Simulation summary

When the oxygen-vacancy–chlorine complex near the interface of o-Hf0.5Zr0.5O2(100) grown on a-Al2O3 (0.0 Å into the amorphous Al2O3 from interface 1) is calculated with DFT-r2SCAN (remark: one site in one model; a lower structure may be missing; not checked against measurements), the binding energy (positive if bound) relative to a free Cl atom (charge +2 before and after) is 0.31 eV, the binding energy (positive if bound) relative to a free Cl atom (Fermi level at the VBM of orthorhombic Hf0.5Zr0.5O2) is 0.31 eV and the binding energy (positive if bound) relative to a free Cl atom (Fermi level at mid-gap of orthorhombic Hf0.5Zr0.5O2) is 1.85 eV.